reaction MoCp2Cl2* + Al(CH3)3* → MoCp2Cl* + Al(CH3)3Cl* on Mo(110) | harmonic transition-state theory on r2SCAN+rVV10//rev-vdW-DF2 (remark: the same calculation in rev-vdW-DF2 missed its lab check on barriers; a pose with a barely broken bond is lower; the barrier may be far too high, as the path may not begin at the reactant's lowest pose; DFT didn't follow the whole path) | base-10 logarithm of the per-site reverse rate constant in s⁻¹ at 300 °C and unit coverages -16.2
reaction Ru(acac)* + O* → Ru(CH3C(O)CHC(CH2)O)* + OH* on Ru(10-11), acac: acetylacetonate | harmonic transition-state theory on optB88-vdW//rev-vdW-DF2 (remark: the same calculation in rev-vdW-DF2 missed its lab check on barriers; the barrier may be too low, as DFT didn't follow the whole path) | base-10 logarithm of the per-site reverse rate constant in s⁻¹ at 300 °C and unit coverages 5.4
SiN(ads) → N(ads) + Si(ads) on NiSi(111) (Ni/Si termination) | harmonic transition-state theory on rev-vdW-DF2 (remark: this method missed its lab check on barriers; a lower minimum than the products' lies just after the saddle) | base-10 logarithm of the per-site reverse rate constant in s⁻¹ at 300 °C and unit coverages 3.2
reaction Cl$_2$* → 2 Cl* on Si-terminated NbSi$_2$(10$\bar{1}$2) | harmonic transition-state theory on rev-vdW-DF2 (remark: this method missed its lab check on barriers; no saddle, as the path falls straight to the products; a reactant or product has no intact minimum) | base-10 logarithm of the per-site reverse rate constant in s⁻¹ at 300 °C and unit coverages -20.8